Simulation summary

Crystal & Case & Theory & Remark & Isotropic Ge-73 hyperfine coupling of the atom with the most spin (charge state -3) [MHz] \\
\hline
germanium vacancy (V_Ge) in the vicinity of the Ge(001)-HfO₂ interface & in Ge, 7.5 Å from interface 1 (upper Ge(001) face in contact with HfO₂), site coordinated by 4 Ge & HSE06 & one site in one model; this method missed its lab check & -172.2 \\